We ran DFT-PBEsol on SiGe$_{2}$N$_{4}$ (space group P2$_{1}$/m) (+2% biaxial strain in the (010) plane) and found that its volume is 12.1 A^3/atom.

We ran HSE06@PBE on Ga2SeS (space group P-6m2) (-1.6% uniaxial strain along [1-100]) and found that its computed minimum direct band gap is 1.914 eV.